Simulation summary

Pd2PtAg in Cmmm, No. 65
functional: r2SCAN
free-carrier plasma frequency: 6.27 eV
rms band velocity at the Fermi level: 4.76 ×10⁵ m/s
electrical resistivity times electron MFP: 6.79 ×10⁻¹⁶ Ω m²
lowest plasma frequency ωp: 5.64 eV
maximum plasma frequency: 7.25 eV
resistivity scaling figure of merit ρλ for the best axis: 5.30 ×10⁻¹⁶ Ω m²

Y4AuGe8 in Pmm2, No. 25
functional: r2SCAN
free-carrier plasma frequency: 4.02 eV
rms band velocity at the Fermi level: 7.02 ×10⁵ m/s
electrical resistivity times electron MFP: 23.7 ×10⁻¹⁶ Ω m²
lowest plasma frequency ωp: 1.30 eV
maximum plasma frequency: 5.13 eV
resistivity scaling figure of merit ρλ for the best axis: 14.6 ×10⁻¹⁶ Ω m²

Ag2Au4Ga3 in Cmce, No. 64
functional: r2SCAN
free-carrier plasma frequency: 5.28 eV
rms band velocity at the Fermi level: 7.73 ×10⁵ m/s
electrical resistivity times electron MFP: 14.4 ×10⁻¹⁶ Ω m²
lowest plasma frequency ωp: 4.92 eV
maximum plasma frequency: 5.68 eV
resistivity scaling figure of merit ρλ for the best axis: 12.7 ×10⁻¹⁶ Ω m²

Am2Pd3AuSi4 in P-4m2
functional: r2SCAN
free-carrier plasma frequency: 3.69 eV
rms band velocity at the Fermi level: 3.86 ×10⁵ m/s
electrical resistivity times electron MFP: 15.4 ×10⁻¹⁶ Ω m²
lowest plasma frequency ωp: 2.86 eV
maximum plasma frequency: 4.04 eV
resistivity scaling figure of merit ρλ for the best axis: 13.7 ×10⁻¹⁶ Ω m²

SrCaSn6 in P-6m2
functional: r2SCAN
free-carrier plasma frequency: 5.46 eV
rms band velocity at the Fermi level: 8.78 ×10⁵ m/s
electrical resistivity times electron MFP: 15.7 ×10⁻¹⁶ Ω m²
lowest plasma frequency ωp: 3.88 eV
maximum plasma frequency: 7.70 eV
resistivity scaling figure of merit ρλ for the best axis: 8.82 ×10⁻¹⁶ Ω m²

CaGdNi2Al4 in Amm2, No. 38
functional: r2SCAN
free-carrier plasma frequency: 3.94 eV
rms band velocity at the Fermi level: 4.75 ×10⁵ m/s
electrical resistivity times electron MFP: 16.4 ×10⁻¹⁶ Ω m²
lowest plasma frequency ωp: 3.54 eV
maximum plasma frequency: 4.57 eV
resistivity scaling figure of merit ρλ for the best axis: 12.8 ×10⁻¹⁶ Ω m²

Y3Ag3SnSe8 in R-3m, No. 166
functional: r2SCAN+rVV10
free-carrier plasma frequency: 0.45 eV
rms band velocity at the Fermi level: 2.15 ×10⁵ m/s
electrical resistivity times electron MFP: 603 ×10⁻¹⁶ Ω m²
lowest plasma frequency ωp: 0.36 eV
maximum plasma frequency: 0.48 eV
resistivity scaling figure of merit ρλ for the best axis: 552 ×10⁻¹⁶ Ω m²

Hf2ZrNi2Pt2As4 in Pm, No. 6
functional: r2SCAN
free-carrier plasma frequency: 1.14 eV
rms band velocity at the Fermi level: 1.99 ×10⁵ m/s
electrical resistivity times electron MFP: 79.2 ×10⁻¹⁶ Ω m²
lowest plasma frequency ωp: 0.82 eV
maximum plasma frequency: 1.35 eV
resistivity scaling figure of merit ρλ for the best axis: 59.9 ×10⁻¹⁶ Ω m²

La3IrAl3Ge2 in P-62m, No. 189
functional: r2SCAN
free-carrier plasma frequency: 2.44 eV
rms band velocity at the Fermi level: 4.34 ×10⁵ m/s
electrical resistivity times electron MFP: 36.6 ×10⁻¹⁶ Ω m²
lowest plasma frequency ωp: 2.17 eV
maximum plasma frequency: 2.91 eV
resistivity scaling figure of merit ρλ for the best axis: 23.5 ×10⁻¹⁶ Ω m²

Nb6RuPd in Pm-3, No. 200
functional: r2SCAN
free-carrier plasma frequency: 3.61 eV
rms band velocity at the Fermi level: 3.55 ×10⁵ m/s
electrical resistivity times electron MFP: 15.2 ×10⁻¹⁶ Ω m²

CuGe3Se4 in Pmn21
functional: r2SCAN
free-carrier plasma frequency: 3.47 eV
rms band velocity at the Fermi level: 7.51 ×10⁵ m/s
electrical resistivity times electron MFP: 33.3 ×10⁻¹⁶ Ω m²
lowest plasma frequency ωp: 0.64 eV
maximum plasma frequency: 5.95 eV
resistivity scaling figure of merit ρλ for the best axis: 11.5 ×10⁻¹⁶ Ω m²

Sr2PdIn2 in C2/m
functional: r2SCAN
free-carrier plasma frequency: 3.31 eV
rms band velocity at the Fermi level: 4.85 ×10⁵ m/s
electrical resistivity times electron MFP: 23.7 ×10⁻¹⁶ Ω m²
lowest plasma frequency ωp: 1.82 eV
maximum plasma frequency: 4.71 eV
resistivity scaling figure of merit ρλ for the best axis: 12.7 ×10⁻¹⁶ Ω m²

Ti3Pt2Zn2 in Cmmm, No. 65
functional: r2SCAN
free-carrier plasma frequency: 3.38 eV
rms band velocity at the Fermi level: 3.71 ×10⁵ m/s
electrical resistivity times electron MFP: 17.4 ×10⁻¹⁶ Ω m²
lowest plasma frequency ωp: 2.13 eV
maximum plasma frequency: 4.13 eV
resistivity scaling figure of merit ρλ for the best axis: 11.8 ×10⁻¹⁶ Ω m²

VFeIr2 in P4/mmm, No. 123
functional: r2SCAN
free-carrier plasma frequency: 5.31 eV
rms band velocity at the Fermi level: 3.94 ×10⁵ m/s
electrical resistivity times electron MFP: 7.85 ×10⁻¹⁶ Ω m²
lowest plasma frequency ωp: 4.72 eV
maximum plasma frequency: 5.58 eV
resistivity scaling figure of merit ρλ for the best axis: 7.06 ×10⁻¹⁶ Ω m²

LiIr in P-6m2, No. 187
functional: r2SCAN
free-carrier plasma frequency: 7.15 eV
rms band velocity at the Fermi level: 6.69 ×10⁵ m/s
electrical resistivity times electron MFP: 8.00 ×10⁻¹⁶ Ω m²
lowest plasma frequency ωp: 0.51 eV
maximum plasma frequency: 8.75 eV
resistivity scaling figure of merit ρλ for the best axis: 5.35 ×10⁻¹⁶ Ω m²

LaNiSiH in P4/nmm, No. 129
functional: r2SCAN
free-carrier plasma frequency: 4.22 eV
rms band velocity at the Fermi level: 4.45 ×10⁵ m/s
electrical resistivity times electron MFP: 13.1 ×10⁻¹⁶ Ω m²
lowest plasma frequency ωp: 2.97 eV
maximum plasma frequency: 4.72 eV
resistivity scaling figure of merit ρλ for the best axis: 10.5 ×10⁻¹⁶ Ω m²